| Compound | Symmetry | Method | Result |
|---|---|---|---|
| intermetallic SrNiSn$_{2}$ | Cmcm | r²SCAN | average Bader volume of Sr 19.8 Å3; average Bader volume of Ni 18.1 Å3; average Bader volume of Sn 29.8 Å3 |
| intermetallic YCo$_{2}$Zn$_{10}$ | Fmmm | r²SCAN | elastic stiffness constant C$_{11}$ 194 GPa; elastic stiffness constant C$_{12}$ 67.8 GPa; elastic stiffness constant C$_{13}$ 64.9 GPa; elastic stiffness constant C$_{22}$ 166 GPa; elastic stiffness constant C$_{23}$ 83.1 GPa; elastic stiffness constant C$_{33}$ 160 GPa |
| C1 Se1 Ti1 Zr1 | P$\bar{3}$m1 | r²SCAN | absorption cross section per unit volume of a small sphere in water from 400 to 700 nm 18 μm²/μm³; absorption cross section per unit volume of a small sphere in water from 700 to 1350 nm 6.3 μm²/μm³ |
| rubidium manganese tin bromide RbMnSn$_{2}$Br$_{8}$ | P$\bar{1}$ | r²SCAN+U+rVV10 | density of states at the Fermi level with spin-orbit coupling 0.16 per eV per atom |